Simulation summary

With r2SCAN+rVV10, we obtain for InTe in No. 160 (temperature: 600 K) a frequency below which heat is carried in 100 nm grains (50%) of 35 cm-1 and a frequency below which heat is carried in 100 nm grains (90%) of 62 cm-1.